Crystal & Method & Remark & Adatom energy at the step bottom relative to the terrace [eV] \\
\hline
single Pt atom adsorbed at a close-packed step of Au(100) & RPBE & the adatom is metastable, as it's lower once it enters or rearranges the surface & -0.133 \\